Calculated properties

formula, space group, system, method, remark, result, experimental value
B2GaNP2, No. 156, -, SevenNet-0 (machine-learned potential), -, heat of formation -0.35 eV per atom, -
GaB3N2P2, -, sheet, LAK, doubtful, valence band maximum below the vacuum level 5.38 eV, -
Cd3MgS2Te2, No. 25, "+1.6% biaxial strain parallel to (100), zero out-of-plane strain", r2SCAN, -, mean NN distance 2.668 angstrom; d_min(Mg–first shell) 2.534 angstrom; maximum distance from Mg to its first-shell neighbors 2.792 angstrom, -
Co2HfSc2Zr2, No. 1, under uniaxial strain of +2% in the [100] direction, r2SCAN, "doubtful: the average over energy may be far from the value at the Fermi level itself, and can even change the other way", DOS within ~0.4 eV of EF 1.073 states/eV per atom, -
CsNbO4Rb2, No. 40, -, PBEsol, -, heat of formation -2.18 eV per atom, -
Ge4SnTe5, No. 8, -, LDA, -, mh* (harmonic average over directions) 0.069 m0, -
IrNb, No. 123, under uniaxial strain of +1% in the [001] direction, HSEsol, -, calculated energy band gap 0.00 eV, "unstrained IrNb (phase not stated): band gap 0 eV (a metal, no gap)"
F6HfMn, No. 148, -, vdW-DF-cx, -, highest spin moment of any atom 4.622 Bohr magnetons, -